First-principles data

DD-PBE0 on HSE06 geometries predicts that the germanium–carbon complex (Ge_Al–C_N) in aluminum nitride (AlN) (charge +1, spin 1/2, about Cs symmetry, nucleus: Al with 3 N at 1.86 to 1.88 Å and 1 C at 2.10 Å, 2.1 Å from the atom with the most spin) (remark: the isotropic part lacks core polarization) has an a_iso(²⁷Al) of 13.7 MHz and a b(²⁷Al) = (A_∥ − A_iso)/2 of 15.8 MHz.